Simulation summary

Al4ZrGeSe10 [Amm2] by GGA-PBEsol → heat of formation -0.64 eV atom⁻¹
SnTe3 [P4/nmm], P21/m starting geometry by vdW-DF-cx → heat of formation -0.13 eV atom⁻¹
WPd3Rh5 [Imm2] by r²SCAN → heat of formation -0.08 eV atom⁻¹
RuCo2Si4 [R-3m] by r²SCAN → heat of formation -0.29 eV atom⁻¹